DFT-r2SCAN predicts that In3LaCa5 [P6_3/mcm] has a calculated Eg of 0.00 eV.

DFT-r2SCAN gives cobalt monoboride [Pnma] a ΔHf of -0.29 eV per atom.

DFT-r2SCAN gives PdIr3Ca2Ge4 [P-4m2] a Ca 3d partial density of states at the Fermi level per eV per Ca atom of 0.44, an Ir 5d partial density of states at the Fermi level per eV per Ir atom of 0.63, a Pd 4d partial density of states at the Fermi level per eV per Pd atom of 0.35, a Ge 4s partial density of states at the Fermi level per eV per Ge atom of 0.054 and a Ge 4p partial density of states at the Fermi level per eV per Ge atom of 0.47.

DFT-r2SCAN predicts that GaSrH5 [Pnma] has an average electron effective mass of 0.74 m_0.